Computed values

[r2SCAN+rVV10] short-circuited Mo(110)/wurtzite Al0.67Sc0.33N(0001)/Mo(110) capacitor, 8 cation planes thick, ordered alloy with zigzag chains of the rarer cation, bcc Mo strained to fit the film, abrupt single-domain model, at the interface that the polarization points toward (remark: not checked against measurements): N_contacts/A for N(film)–Mo(electrode) = 1.2 per nm², minimum distance between N in the film and Mo in the electrode = 2.66 angstrom, avg. contact length, film N to electrode Mo = 2.66 angstrom, N_contacts/A for Al(film)–Mo(electrode) = 15.7 per nm², minimum distance between Al in the film and Mo in the electrode = 2.75 angstrom, avg. contact length, film Al to electrode Mo = 2.94 angstrom
[r2SCAN+rVV10] a shorted capacitor of wurtzite AlN (0001) between Mo(110) electrodes, 10 cation planes thick, bcc Mo strained to fit the film, abrupt single-domain model, at the interface that the polarization points away from (remark: not checked against measurements): N_contacts/A for N(film)–Mo(electrode) = 21.6 per nm², minimum distance between N in the film and Mo in the electrode = 2.16 angstrom, avg. contact length, film N to electrode Mo = 2.39 angstrom, N_contacts/A for Al(film)–Mo(electrode) = 21.6 per nm², minimum distance between Al in the film and Mo in the electrode = 2.72 angstrom, avg. contact length, film Al to electrode Mo = 2.97 angstrom
[r2SCAN+rVV10] short-circuited Mo(111)/wurtzite Al0.86Sc0.14N(0001)/Mo(111) capacitor, 8 cation planes thick, ordered alloy with zigzag chains of the rarer cation, bcc Mo strained to fit the film, abrupt single-domain model, at the interface that the polarization points toward (remark: not checked against measurements; the electrode is strained by up to 5.8%): N_contacts/A for N(film)–Mo(electrode) = 4.9 per nm², minimum distance between N in the film and Mo in the electrode = 2.22 angstrom, avg. contact length, film N to electrode Mo = 2.34 angstrom, N_contacts/A for Al(film)–Mo(electrode) = 21.4 per nm², minimum distance between Al in the film and Mo in the electrode = 2.54 angstrom, avg. contact length, film Al to electrode Mo = 2.85 angstrom